Q: What does vdW-DF-C09 give for nickel incorporated on the rhodium sublattice (NiRh) in RhTe₆I₃ (R3̄c) (site fraction 1/4)?
A: The calculated largest gap near E_F is 0.684 eV and the calculated HOMO-LUMO gap is 0.000 eV.